Calculated properties

With DFT (PBEsol), we obtain for Al3Ge3Ir2Rh4 (Pmmm, no. 47) a bulk modulus of 217 GPa.
Calculations on Ba2Pt2Pd2Sb3 (I-4m2) with r2SCAN meta-GGA yield a bulk modulus of 81 GPa.